DFT results

- O-vacancy defect near the interface of an amorphous SiO₂ film on amorphous InGaZnO₄, distance to interface 2 = 1.2 Å, in a-InGaZnO₄, In coordination number 3: TASK (remark: one site in one model; the glass itself may hold the carrier; not converged with the cell's size; an unsure charge correction; the same calculation in HSE06 missed its lab check) transition level above valence band of amorphous InGaZnO4 (0/-2) 2.05 eV